Calculated properties

clean (111) facet of Pt, reaction Ru(tmm)(CO)3 → C7H5O3Ru* + H* (by C-H scission; Ru(tmm)(CO)3 = tricarbonyl(trimethylenemethane)ruthenium) at a full inhibitor layer of acetylacetone (enol) (bound by Hacac → C5H7O2* + ½ H2; 2.4 per nm²), at a gas pressure of 10 Pa, in a 1.67 nm² simulation cell by transition-state theory on rev-vdW-DF2//r2SCAN+rVV10 (remark: not checked against measurements; assumes that the H is carried off; with estimated vibrations) -> log10(r_net / s⁻¹) per site at 150 °C, competing reactions neglected -28.7, log10(r_net / s⁻¹) per site at 250 °C, competing reactions neglected -23.6, log10(r_net / s⁻¹) per site at 350 °C, competing reactions neglected -20.1
clean (111) facet of Cu, reaction [C4H10N]* + Ru(EtCp)2 → EtCp* + [C4H10N]Ru(EtCp) (Ru(EtCp)2 = bis(ethylcyclopentadienyl)ruthenium) at a full inhibitor layer of butylamine (bound by BuNH2 → C4H10N* + ½ H2; 6.1 per nm²), at a gas pressure of 10 Pa, in a 1.48 nm² simulation cell by transition-state theory on rev-vdW-DF2//r2SCAN+rVV10 (remark: not checked against measurements; a surface atom is drawn up, over an unknown barrier; an inhibitor lifts off the surface, over an unknown barrier; from a constrained structure, not a true saddle; the final products' energy is unknown; with estimated vibrations) -> log10(r_net / s⁻¹) per site at 150 °C, competing reactions neglected -62.3, log10(r_net / s⁻¹) per site at 250 °C, competing reactions neglected -50.5, log10(r_net / s⁻¹) per site at 350 °C, competing reactions neglected -42.5
a-HfO2 (6.7 OH/nm²), reaction BuSH → SBu* + H* (by S-H scission; BuSH = butanethiol), at a gas pressure of 10 Pa, in a 1.19 nm² simulation cell by transition-state theory on ωB97M-V//r2SCAN+rVV10 (remark: r2SCAN+rVV10 missed its lab check on sticking probabilities; one patch of a glass that a learned potential made; the product can fall back, so it assumes a further step that takes 1 s; the product is barely a minimum; with estimated vibrations) -> log10(r_net / s⁻¹) per site at 150 °C, competing reactions neglected -4.8, log10(r_net / s⁻¹) per site at 250 °C, competing reactions neglected -6.6, log10(r_net / s⁻¹) per site at 350 °C, competing reactions neglected -7.8, log10(r_net / s⁻¹) per site at 450 °C, competing reactions neglected -8.7
a-TiO2 (4.1 OH/nm²), reaction O-H* + Ru(EtCp)2 → O-Ru(EtCp)* + EtCpH (Ru(EtCp)2 = bis(ethylcyclopentadienyl)ruthenium) at a full inhibitor layer of butylphosphonic acid (bound by BuPO3H2 + OH* → PC4H10O3* + H2O; 3.4 per nm²), at a gas pressure of 10 Pa, in a 1.46 nm² simulation cell by transition-state theory on HSE06-D3(BJ)//r2SCAN+rVV10 (remark: not checked against measurements; from a constrained structure, not a true saddle; its electronic state is in doubt; one patch of a glass that a learned potential made; the final products' energy is unknown; with estimated vibrations) -> log10(r_net / s⁻¹) per site at 150 °C, competing reactions neglected -96.4, log10(r_net / s⁻¹) per site at 250 °C, competing reactions neglected -78.3, log10(r_net / s⁻¹) per site at 350 °C, competing reactions neglected -66.0
clean (110) facet of Mo, reaction [O]* + MoCl5 → Cl* + [O]MoCl4 at a full inhibitor layer of butanoic acid (bound by nPrCOOH → C4H7O* + O* + ½ H2; 3.9 per nm²), at a gas pressure of 10 Pa, in a 1.54 nm² simulation cell by transition-state theory on rev-vdW-DF2//r2SCAN+rVV10 (remark: not checked against measurements; the adsorbed precursor is ionized, so this holds only at about one per cell; with estimated vibrations) -> log10(r_net / s⁻¹) per site at 250 °C, competing reactions neglected -1.5, log10(r_net / s⁻¹) per site at 400 °C, competing reactions neglected -1.4, log10(r_net / s⁻¹) per site at 550 °C, competing reactions neglected -1.3
a-Al2O3 (7.2 OH/nm²), reaction [C2H5O]* + HfCl4 → Cl* + [C2H5O]HfCl3 at a full inhibitor layer of ethanol (bound by EtOH + OH* → C2H5O* + H2O; 5.4 per nm²), at a gas pressure of 10 Pa, in a 1.11 nm² simulation cell by transition-state theory on optB88-vdW//r2SCAN+rVV10 (remark: not checked against measurements; from a constrained structure, not a true saddle; one patch of a glass that a learned potential made; the slab has a lower form; with estimated vibrations) -> log10(r_net / s⁻¹) per site at 150 °C, competing reactions neglected 4.1, log10(r_net / s⁻¹) per site at 250 °C, competing reactions neglected 3.8, log10(r_net / s⁻¹) per site at 350 °C, competing reactions neglected 3.3
a-Si3N4 with an areal density of 4.3 per nm² for NH2 and 4.3 per nm² for NH, reaction [C4H7O2]* + MoCl5 → Cl* + [C4H7O2]MoCl4 at a full inhibitor layer of butanoic acid (bound by nPrCOOH + NH2* → C4H7O2* + NH3; 4.3 per nm²), at a gas pressure of 10 Pa, in a 1.16 nm² simulation cell by transition-state theory on optB88-vdW//r2SCAN+rVV10 (remark: not checked against measurements; a structure isn't fully relaxed; from a constrained structure, not a true saddle; its edge-sharing tetrahedra may be unusually reactive; its electronic state is in doubt; one patch of a glass that a learned potential made; other bonds change too; the final products' energy is unknown; the slab has a lower form; with estimated vibrations) -> log10(r_net / s⁻¹) per site at 250 °C, competing reactions neglected -37.2, log10(r_net / s⁻¹) per site at 400 °C, competing reactions neglected -29.4, log10(r_net / s⁻¹) per site at 550 °C, competing reactions neglected -24.4
hydroxylated monoclinic ZrO2(-111), with 4.5 bridging OH per nm², reaction [C6H5N]H* + HfCl4 → [C6H5N]HfCl3* + HCl at a full inhibitor layer of aniline (bound by aniline + OH* → C6H6N* + H2O; 2.3 per nm²), less one molecule per cell,, 1.33 nm² cell, gas at 10 Pa by transition-state theory on HSE06-D3(BJ)//r2SCAN+rVV10 (remark: not checked against measurements; a higher saddle may lie on the way; from a constrained structure, not a true saddle; with estimated vibrations) -> log10(r_net / s⁻¹) per site at 150 °C, competing reactions neglected -5.7, log10(r_net / s⁻¹) per site at 250 °C, competing reactions neglected -2.1, log10(r_net / s⁻¹) per site at 350 °C, competing reactions neglected 0.3
clean (0001) facet of Ru, reaction MoO2Cl2 → MoO2Cl2* (between the inhibitors) at a full inhibitor layer of ethanol (bound by EtOH → C2H5O* + ½ H2; 5.7 per nm²), less one molecule per cell,, at a gas pressure of 10 Pa, in a 1.57 nm² simulation cell by transition-state theory on r2SCAN+rVV10 (remark: not checked against measurements; from a constrained structure, not a true saddle; the adsorbed precursor is ionized, so this holds only at about one per cell; the inhibitors move aside, over an unknown barrier; the product can fall back, so it assumes a further step that takes 1 s; the top may be a constrained point on the way into the layer; with estimated vibrations) -> log10(r_net / s⁻¹) per site at 250 °C, competing reactions neglected 4.1, log10(r_net / s⁻¹) per site at 400 °C, competing reactions neglected 3.4, log10(r_net / s⁻¹) per site at 550 °C, competing reactions neglected 1.7
2×1 reconstruction of the Si0.5Ge0.5 (100) surface terminated with one chlorine per dimerized atom, reaction Cl* + Si2H6 → H* + SiH2(SiH3)Cl, at a gas pressure of 10 Pa, in a 1.22 nm² simulation cell by transition-state theory on HSE06-D3(BJ)//r2SCAN+rVV10 (remark: r2SCAN+rVV10 missed its lab check on sticking probabilities; a lower path may exist; a lower, reacted state exists; one random arrangement of the alloy) -> log10(r_net / s⁻¹) per site at 150 °C, competing reactions neglected -13.0, log10(r_net / s⁻¹) per site at 250 °C, competing reactions neglected -10.4, log10(r_net / s⁻¹) per site at 350 °C, competing reactions neglected -8.6, log10(r_net / s⁻¹) per site at 450 °C, competing reactions neglected -7.3
bare C54-TiSi2(001), reaction Hf(NMe2)4 → C8H23HfN4* + H* (by C-H scission; Hf(NMe2)4 = tetrakis(dimethylamido)hafnium) at a full inhibitor layer of bis(dimethylamino)dimethylsilane (bound by SiMe2(NMe2)2 → SiC4H12N* + C2H6N*; 1.3 per nm²), 1.57 nm² cell, gas at 10 Pa by transition-state theory on rev-vdW-DF2//r2SCAN+rVV10 (remark: not checked against measurements; a product has no bond to the surface, and might desorb; assumes that the H is carried off; the slab has a lower form; with estimated vibrations) -> log10(r_net / s⁻¹) per site at 150 °C, competing reactions neglected -19.2, log10(r_net / s⁻¹) per site at 250 °C, competing reactions neglected -16.9, log10(r_net / s⁻¹) per site at 350 °C, competing reactions neglected -15.3
a-SiO2 (4.1 OH/nm²), reaction O-H* + HfCp2Cl2 → O-Hf(C5H5)Cl2* + CpH (HfCp2Cl2 = dichlorobis(cyclopentadienyl)hafnium) at a full inhibitor layer of (dimethylamino)trimethylsilane (bound by SiMe3(NMe2) + H* → SiC3H9* + C2H7N; 2.8 per nm²), at a gas pressure of 10 Pa, in a 1.45 nm² simulation cell by transition-state theory on HSE06-D3(BJ)//r2SCAN+rVV10 (remark: not checked against measurements; a higher saddle may lie on the way; a spectator ligand has slipped on or left its metal; one patch of a glass that a learned potential made; the slab has a lower form; with estimated vibrations) -> log10(r_net / s⁻¹) per site at 150 °C, competing reactions neglected -43.7, log10(r_net / s⁻¹) per site at 250 °C, competing reactions neglected -35.9, log10(r_net / s⁻¹) per site at 350 °C, competing reactions neglected -30.7